Crystal & Case & Theory & 2-atom average of the Zr net atomic charge (Bader) at 2.5 Å from the defect center [e] & Bader charge on a single Zr atom at 2.7 Å from the defect centre [e] & Bader charge on a single O atom at 2.7 Å from the defect centre [e] & q_Bader(O) for one atom 2.8 Å from the defect center (lower of 2 distinct values at this distance) [e] & q_Bader(O) for one atom 2.8 Å from the defect center (higher of 2 distinct values at this distance) [e] & 3-atom average of the O net atomic charge (Bader) at 2.9 Å from the defect center [e] \\
\hline
monoclinic ZrO2 & Se substitutional on O (Se_O), net charge 0, at the O lattice position having 3 Zr atoms 2.05 to 2.16 Å away & r2SCAN & 2.52 & 2.57 & -1.30 & -1.36 & -1.30 & -1.34 \\